Calculated properties

We ran r²SCAN+U on MnGaRhO6 in No. 102 and found that its shear modulus is 106 GPa, its Young's modulus is 277 GPa, its Poisson ratio is 0.30, its density is 6.03 g/cm³, its hydrostatic bulk modulus is 227 GPa and its universal anisotropy index is 2.3.
When AgPdTe2 in No. 51 is calculated with r2SCAN, the shear modulus is 17.0 GPa, the Young's modulus is 47.7 GPa, the Poisson ratio is 0.40, the density is 8.30 g/cm³, the hydrostatic bulk modulus is 79.0 GPa and the universal anisotropy index is 0.59.
We ran r²SCAN+rVV10 on C11H23FeN2SSi2 in No. 2 and found that its shear modulus is 5.0 GPa, its Young's modulus is 12.7 GPa, its Poisson ratio is 0.28, its density is 1.41 g/cm³, its hydrostatic bulk modulus is 9.5 GPa and its universal anisotropy index is 2.9.
When PbS3O10 in No. 60 is calculated with r2SCAN, the shear modulus is 14.4 GPa, the Young's modulus is 37.0 GPa, the Poisson ratio is 0.28, the density is 4.00 g/cm³, the hydrostatic bulk modulus is 28.0 GPa and the universal anisotropy index is 0.37.
We ran r2SCAN on Ti4Rh5In in No. 123 and found that its shear modulus is 51.5 GPa, its Young's modulus is 142 GPa, its Poisson ratio is 0.37, its density is 9.01 g/cm³, its hydrostatic bulk modulus is 187 GPa and its universal anisotropy index is 0.69.
When Ca2Cu3AgGe4 in No. 115 is calculated with r2SCAN, the shear modulus is 29.0 GPa, the Young's modulus is 78.0 GPa, the Poisson ratio is 0.34, the density is 6.17 g/cm³, the hydrostatic bulk modulus is 82.4 GPa and the universal anisotropy index is 0.11.
We ran r²SCAN+rVV10 on BaCaLa2Te4 in No. 10 and found that its shear modulus is 24.8 GPa, its Young's modulus is 63.2 GPa, its Poisson ratio is 0.28, its density is 5.67 g/cm³, its hydrostatic bulk modulus is 47.1 GPa and its universal anisotropy index is 2.6.
When Ge3Te2Se in P3m1 is calculated with r²SCAN+rVV10, the shear modulus is 27.5 GPa, the Young's modulus is 66.9 GPa, the Poisson ratio is 0.22, the density is 5.96 g/cm³, the hydrostatic bulk modulus is 35.6 GPa and the universal anisotropy index is 2.9.
When BaAgP3O9 in No. 19 is calculated with r2SCAN, the shear modulus is 17.9 GPa, the Young's modulus is 46.9 GPa, the Poisson ratio is 0.31, the density is 3.95 g/cm³, the hydrostatic bulk modulus is 39.9 GPa and the universal anisotropy index is 0.69.
We ran r2SCAN on Lu in R-3m and found that its shear modulus is 34.0 GPa, its Young's modulus is 82.0 GPa, its Poisson ratio is 0.21, its density is 10 g/cm³, its hydrostatic bulk modulus is 46.4 GPa and its universal anisotropy index is 0.16. In the lab, Lu (P63/mmc) shows a shear modulus of 27.1 GPa. In the lab, Lu (hcp, P63/mmc) shows a Young's modulus of 68.4 GPa, a Poisson's ratio of 0.261 (300 K), a density of 9.84 g/cm³ and a bulk modulus of 47.6 GPa.
We ran r²SCAN+rVV10 on AlTe in C2/m and found that its shear modulus is 12.8 GPa, its Young's modulus is 32.1 GPa, its Poisson ratio is 0.25, its density is 4.08 g/cm³, its hydrostatic bulk modulus is 18.3 GPa and its universal anisotropy index is 2.8.
We ran r2SCAN on TaV in No. 194 and found that its shear modulus is 65.8 GPa, its Young's modulus is 179 GPa, its Poisson ratio is 0.36, its density is 12.2 g/cm³, its hydrostatic bulk modulus is 209 GPa and its universal anisotropy index is 0.13.